Simulation summary

compound & system & theory & remark & result \\
\hline
added chlorine atom in amorphous Ru80P20 & mean over cells, without zero-point energy & RPBE on rescaled r²SCAN geometries & not checked against measurements; for H in metallic glasses such barriers are mostly above the measured ones; a learned potential made the glass & activation energy for permeation per atom relative to Cl2 gas 4.28 eV \\
interstitial H atom close to the interface between SiO2 and 4H-SiC(1-100) & 1.8 Å into the 4H-SiC from interface 2, bonded to 1 Si at charge +1, bonded to 1 Si at charge -1, Fermi level at the VBM of 4H-SiC, against H2 molecules & HISS & one site in one model; the defect moves or rebonds away from this site; not checked against measurements & E_form(q = +1) 0.06 eV \\